Simulation summary

Sc5Fe2Au (I4/mcm)
functional: r²SCAN
mean Bader effective charge Q_B of Sc: 1.37 e
mean Bader effective charge Q_B of Fe: -1.99 e
mean Bader effective charge Q_B of Au: -2.89 e

Lu3HgN (Pm-3m)
functional: r²SCAN
ΔE_f: -1.10 eV per atom

SrIr4B4 (P42/n)
functional: r²SCAN
CIELAB lightness: 74
a* (CIELAB colour): -1
b* value: 2
CIE 1976 a,b chroma: 2

LaBi3Mn4O12 (Pm)
functional: r2SCAN+U
ΔE_f: -2.01 eV per atom

AgAl3 (R-3m)
functional: r²SCAN
CIELAB lightness: 91
a* (CIELAB colour): 2
b* value: -3
CIE 1976 a,b chroma: 4

CaLaFe2O6 (Pmn21)
functional: r2SCAN+U
magnetic moment: 0.90 Bohr magnetons per atom

TaP2O7 (P21)
functional: r²SCAN
Ta spin moment magnitude (with SOC): 0.40 μ_B
total spin moment (SOC included): 0.97 μB per formula unit

MoCrAl (I4mm)
functional: r²SCAN
largest sphere-integrated spin magnetic moment: 1.79 μ_B

KCa2Br5 (Immm)
functional: HSE06
calculated direct gap E_g^dir: 4.93 eV
calculated band gap including spin-orbit coupling: 4.84 eV

BaSrGa4O8 (Imm2)
functional: HSE06
calculated energy gap: 4.94 eV

Sr2Ru2P2N (C2/m)
functional: r²SCAN
ΔE_f: -0.92 eV per atom

FeZn7 (Fm-3m)
functional: r²SCAN
R(450 nm): 67 %
R(550 nm): 60 %
R(633 nm): 65 %
R(650 nm): 66 %

HfNbCN (R3m)
functional: r²SCAN
minimum niobium–carbon bond distance d_min: 2.22 angstrom
minimum hafnium–carbon bond distance d_min: 2.25 angstrom
minimum hafnium–nitrogen bond distance d_min: 2.28 angstrom

Sr2Pd3Ga5 (Ibam)
functional: r²SCAN
minimum palladium–gallium bond distance d_min: 2.54 angstrom
minimum strontium–gallium bond distance d_min: 3.24 angstrom

C14H11NO4 (C2/c)
functional: r2SCAN+rVV10
calculated energy gap: 2.23 eV

Ho2NiB4O10 (P21/c)
functional: r2SCAN+U
energy separation between the spin-up and spin-down valence band maxima: 0.40 eV
CBM offset between the two spin channels: 1.49 eV

Sr2Rh3Sb (P63/mmc)
functional: r²SCAN
per-atom electron population of the occupied Rh(4d) states: 8.6
rhodium 4d band centre (filled states only, Fermi level at zero): -1.95 eV
per-atom electron population of the occupied Sb(5s) states: 1.6
antimony 5s band centre (filled states only, Fermi level at zero): -10.10 eV
per-atom electron population of the occupied Sb(5p) states: 3.6
antimony 5p band centre (filled states only, Fermi level at zero): -3.83 eV

LaY3Ag4 (P4/mmm)
functional: r²SCAN
DOS at E_F: 0.65 per eV per atom

ErCo3B2 (P6/mmm)
functional: r²SCAN
hyperbolic bandwidth: 0.00 eV
average interband ε₂ between 800 and 2500 nm: 34

VMnSb (F-43m)
functional: r²SCAN
ε″ (interband, 0.5 eV): 13
ε″ (interband, 0.75 eV): 14
ε″ (interband, 1 eV): 11
ε″ (interband, 1.25 eV): 11
ε″ (interband, 1.5 eV): 12
ε″ (interband, 2 eV): 14

Ti4Co5Cu (P4/mmm)
functional: r²SCAN
bulk modulus: 164 GPa

BaMnSe2 (P21/c)
functional: r2SCAN+rVV10
shear modulus μ: 13.6 GPa
E: 36.4 GPa
Poisson coefficient: 0.33
mass density: 4.70 g/cm³
inverse volume compressibility: 35.0 GPa
universal anisotropic index: 2.6

PdHfF6 (R-3)
functional: r²SCAN
bulk modulus: 13 GPa

CsAg2Br2F (P21/m)
functional: r2SCAN+rVV10
calculated direct gap E_g^dir: 1.83 eV